Simulation summary

Compound, Symmetry, Functional, Remark, Formation energy per atom [eV/atom]
TiW2N3, P63mc, DFT (r2SCAN), -, -0.61
Ti5V3, P4/mmm, hybrid DFT (HSE06), doubtful: it includes the strain energy of another functional's geometry, 0.18
Cs2HgBr, Cmcm, DFT (r2SCAN), -, -1.16
Ir2Zn3, P-3m1, PET-OMat-S (machine-learned potential), -, -0.04
InAl2S3, C2/m, rVV10, -, -0.85
Sr6Te2S3Se, C2, DFT-LDA, doubtful: it includes the strain energy of another functional's geometry, -2.04
Sc2Ni2Pb, Immm, PET-OMat-S (machine-learned potential), -, -0.39
Pt3ZrS5Te3, P3m1, DFT-LDA, doubtful: it includes the strain energy of another functional's geometry, -0.64
YAuNi, Imma, hybrid DFT (HSE06), -, -0.49
NiFe2ZnN, P4/mmm, N12, -, -0.16
La2AuZn, Pm, MACE-MPA-0 (machine-learned potential), doubtful, -0.55
MgZnTe2, Pmn21, BLYP, -, -0.81